DFT results

[r2SCAN] ramsdellite TiO2, Li substituting for Ti, site fraction 1/8: calculated energy separation between the highest filled and lowest empty states = 0.610 eV
[HSE06] half-Heusler ZrRhSb, Pb substituting for Sb, 12.5% Pb doping: calculated energy separation between the highest filled and lowest empty states = 0.000 eV
[PBEsol] CaCuAs in P31m, #157, Ni substituting for Cu, site fraction 1/9: calculated energy separation between the highest filled and lowest empty states = 0.000 eV
[PBE0] Sc6IrO12 in R-3, #148: calculated energy separation between the highest filled and lowest empty states = 2.836 eV, maximum site-projected spin moment = 1.470 μ_B
[BEEF-vdW] olivine CoPO4 (remark: not the ground state): calculated energy separation between the highest filled and lowest empty states = 0.122 eV
[DSH] CaC2-type BaO2, Gd substituting for Ba, site fraction 1/8: calculated energy separation between the highest filled and lowest empty states = 5.085 eV, cell spin magnetic moment = 6 μ_B, maximum site-projected spin moment = 6.958 μ_B
[SCAN] ordered In0.5Al1.5BP3 in P3m1, #156, Si substituting for Al (site 1 of 3), site fraction 1/9: calculated energy separation between the highest filled and lowest empty states = 0.000 eV
[HSE06] In3GaAsSb3 in R3m, Cd substituting for In (next to 3 As and 1 Sb), 1 in 12: calculated energy separation between the highest filled and lowest empty states = 0.000 eV
[HSE06] ordered In0.625Ga0.375As in Pm, #6, neutral In self-interstitial, simulation box of 32 atoms: calculated energy separation between the highest filled and lowest empty states = 0.000 eV
[PBEsol] stannite Cu2CdSnS4, As substituting for Sn, site fraction 1/4: calculated energy separation between the highest filled and lowest empty states = 0.000 eV
[DD-r²SCANH] CaMg2S3 in P-3m1, #164, neutral Cu interstitial, simulation box of 24 atoms: calculated energy separation between the highest filled and lowest empty states = 0.000 eV
[r2SCAN] C40 CrSi2, Te substituting for Cr, 16.7% Te doping: calculated energy separation between the highest filled and lowest empty states = 0.000 eV